Calculated properties

With r²SCAN+rVV10, we obtain for bis(cyclopentadienyl)cobalt adsorbed on a full inhibitor layer of bis(dimethylamino)dimethylsilane (bound by SiMe2(NMe2)2 → SiC6H17N2* + ½ H2; 0.7 per nm²) on clean cobalt (0001) surface (supercell area of 1.47 nm²) a shortest distance from the molecule's H to the surface's Co of 2.73 angstrom, a height of the precursor Co atom above the topmost heavy atom of the undisturbed layer of 0.0 angstrom and a net Bader charge of the adsorbed molecule of 0.34 e.